Computed values

crystal, symmetry, functional, result
orthorhombic PtAgAsS2, Cmc2_1, r2SCAN+SOC, valence spin splitting 0.00 meV; valence spin splitting coefficient α 0.20 eV Å; conduction spin splitting 120 meV
rhombohedral W3Y2Ba6O18, R-3m, r2SCAN+SOC, valence spin splitting 0.00 meV; valence spin splitting coefficient α 0.00 eV Å; conduction spin splitting 0.00 meV; conduction spin splitting coefficient α 0.00 eV Å